When monoclinic Fe2 Ir1 Pd2 Pt2 [#12] is calculated with DFT (r2SCAN), the average volume per atom is 14.4 Å³/atom.
When trigonal Ca1 Cl6 Cs1 Tb1 [#149] is calculated with r2SCAN+rVV10 shifted to the HSE06 gap, the static refractive index n(0) is 1.61, the high-frequency dielectric constant is 2.58, the RI at 589 nm is 1.63, the optical birefringence (λ → ∞) is 0.004, the birefringence Δn at 589 nm is 0.004 and the Abbe number (νd) is 44.